Calculated properties

| crystal | space group | functional | result | experimental value |
|---|---|---|---|---|
| ThIn2O4 | P4/mmm, tetragonal | r²SCAN | crystal density 7.39 g cm⁻³; E_hull (compound itself excluded from the hull) 73 meV/atom; cohesion energy 5.77 eV atom⁻¹ | - |
| ScLiSe2 | Fd-3m, cubic | r²SCAN+rVV10 | crystal density 4.30 g cm⁻³; E_hull (compound itself excluded from the hull) -69 meV/atom; cohesion energy 4.65 eV atom⁻¹ | - |
| tungsten trioxide | P63/m, hexagonal | r²SCAN | crystal density 6.24 g cm⁻³; E_hull (compound itself excluded from the hull) 131 meV/atom; cohesion energy 6.30 eV atom⁻¹ | WO3 (P21/c): density 7.16 g/cm³ (crystalline, approximate), cohesive energy 2439.8 kJ/mol, or 6.3217 eV per atom (enthalpy of atomisation at 298.15 K) |
| Tl3Cu7BaP16 | P-43n, cubic | r²SCAN | crystal density 5.73 g cm⁻³; E_hull (compound itself excluded from the hull) 13 meV/atom; cohesion energy 3.56 eV atom⁻¹ | - |
| Be2MgN2 | P-3m1, trigonal | r²SCAN | crystal density 3.07 g cm⁻³ | - |
| Bi2IrSe4Cl | C2/m | optB86b-vdW | crystal density 8.36 g cm⁻³; E_hull (compound itself excluded from the hull) 34 meV/atom | - |
| thallium(I) iodate | R3m, rhombohedral | r²SCAN | crystal density 6.79 g cm⁻³; E_hull (compound itself excluded from the hull) -8 meV/atom; cohesion energy 2.93 eV atom⁻¹ | density 6.8 g/cm³ (trigonal) |
| Bi2OS2 | P4/nmm, tetragonal | r²SCAN+rVV10 | crystal density 7.63 g cm⁻³; E_hull (compound itself excluded from the hull) -5 meV/atom; cohesion energy 3.61 eV atom⁻¹ | - |
| Mo2Al3B10 | C2/m | r²SCAN | crystal density 4.95 g cm⁻³; E_hull (compound itself excluded from the hull) 24 meV/atom; cohesion energy 5.79 eV atom⁻¹; N(EF) 0.21 per eV per atom | - |
| SnCsBr2F | Cmcm, orthorhombic | r²SCAN | crystal density 4.09 g cm⁻³; E_hull (compound itself excluded from the hull) 109 meV/atom; cohesion energy 3.21 eV atom⁻¹ | - |
| CuLi4Cl5 | C2/c, monoclinic | r²SCAN+rVV10 | crystal density 2.70 g cm⁻³; E_hull (compound itself excluded from the hull) 38 meV/atom; cohesion energy 3.51 eV atom⁻¹ | - |
| SnIn6Cs | R-3m, rhombohedral | r²SCAN | crystal density 5.74 g cm⁻³; cohesion energy 2.43 eV atom⁻¹; N(EF) 0.319 per eV per atom | - |
| rhombohedral Sb2Te3 | R-3m | r²SCAN+D4 | crystal density 6.28 g cm⁻³; E_hull (compound itself excluded from the hull) -36 meV/atom | density 6.5 g/cm³ (rhombohedral) |
| sodium zinc antimonide | P4/nmm, tetragonal | r²SCAN | crystal density 4.80 g cm⁻³; E_hull (compound itself excluded from the hull) 9 meV/atom; cohesion energy 2.11 eV atom⁻¹; N(EF) 0.08 per eV per atom | - |
| Al3Ti2Li7 | P4mm, tetragonal | r²SCAN | crystal density 1.80 g cm⁻³; E_hull (compound itself excluded from the hull) 71 meV/atom; cohesion energy 2.72 eV atom⁻¹; N(EF) 0.36 per eV per atom | - |
| IrTlBr6 | R-3, rhombohedral | rev-vdW-DF2 | crystal density 6.43 g cm⁻³; E_hull (compound itself excluded from the hull) 40 meV/atom | - |
| cesium germanium iodide | Cmc21, orthorhombic | r²SCAN+rVV10 | crystal density 4.63 g cm⁻³; cohesion energy 2.77 eV atom⁻¹ | - |
| Re2Ga | P63/mmc | r²SCAN | crystal density 16.72 g cm⁻³; E_hull (compound itself excluded from the hull) -24 meV/atom; cohesion energy 6.06 eV atom⁻¹; N(EF) 0.49 per eV per atom | - |
| BaLiAs | P63/mmc, hexagonal | r²SCAN+rVV10 | crystal density 4.50 g cm⁻³; E_hull (compound itself excluded from the hull) -50 meV/atom; cohesion energy 3.49 eV atom⁻¹ | - |
| InCa2Te2I3 | P3m1, trigonal | r²SCAN+rVV10 | crystal density 4.48 g cm⁻³; E_hull (compound itself excluded from the hull) 18 meV/atom; cohesion energy 3.45 eV atom⁻¹ | - |
| MgSiTe5 | I-4 | r²SCAN+rVV10 | crystal density 5.12 g cm⁻³; E_hull (compound itself excluded from the hull) 46 meV/atom; cohesion energy 3.03 eV atom⁻¹ | - |
| MoTa | Cmmm, orthorhombic | r²SCAN | crystal density 13.77 g cm⁻³; E_hull (compound itself excluded from the hull) -11 meV/atom; cohesion energy 6.90 eV atom⁻¹; N(EF) 0.70 per eV per atom | - |
| Y2CI | P63/mmc | r²SCAN+rVV10 | crystal density 5.87 g cm⁻³; E_hull (compound itself excluded from the hull) -39 meV/atom; cohesion energy 5.43 eV atom⁻¹; N(EF) 0.55 per eV per atom | - |
| Li2TaVO6 | R3 | r²SCAN | crystal density 5.71 g cm⁻³; E_hull (compound itself excluded from the hull) 55 meV/atom; cohesion energy 5.98 eV atom⁻¹ | - |
| Ge2TeI2 | P-3m1, trigonal | r²SCAN+rVV10 | crystal density 5.50 g cm⁻³; E_hull (compound itself excluded from the hull) 35 meV/atom; cohesion energy 2.88 eV atom⁻¹ | - |
| MgC2N2 | P-43m, cubic | r²SCAN | crystal density 1.07 g cm⁻³; E_hull (compound itself excluded from the hull) 458 meV/atom; cohesion energy 5.45 eV atom⁻¹ | - |
| LiNaTe | P-6m2, hexagonal | r²SCAN+rVV10 | crystal density 3.27 g cm⁻³; E_hull (compound itself excluded from the hull) 134 meV/atom; cohesion energy 2.78 eV atom⁻¹ | - |
| AcLuS3 | Pnma, orthorhombic | PBEsol | crystal density 7.21 g cm⁻³ | - |
| TiNb2Re | Fm-3m | r²SCAN | crystal density 10.54 g cm⁻³; cohesion energy 6.48 eV atom⁻¹; N(EF) 1.08 per eV per atom | - |
| lanthanum monosilicide | Cmcm, orthorhombic | PBEsol | crystal density 5.61 g cm⁻³; N(EF) 0.80 per eV per atom | LaSi (Pnma): density 5.43 g/cm³ (X-ray) |
| Ru2CaSi2 | I4/mmm, tetragonal | r²SCAN | crystal density 5.88 g cm⁻³; E_hull (compound itself excluded from the hull) -90 meV/atom; cohesion energy 5.59 eV atom⁻¹; N(EF) 0.29 per eV per atom | - |
| ZnBe2P2 | R3m, rhombohedral | r²SCAN | crystal density 3.24 g cm⁻³; E_hull (compound itself excluded from the hull) 41 meV/atom; cohesion energy 3.44 eV atom⁻¹ | - |